rev-vdW-DF2 run on WMoP2Br2 in P-6m2, at 1 GPa finished: electronic DOS in a window of about ±0.2 eV centered on the Fermi energy = 0.958 states/eV per atom
DFT-PBEsol run on MnCoNi6 in Pmm2 finished: electronic DOS in a window of about ±0.2 eV centered on the Fermi energy = 1.191 states/eV per atom, spin polarisation in the vicinity of the Fermi level = -55.44 %, largest local spin magnetic moment μ_spin = 3.028 Bohr magnetons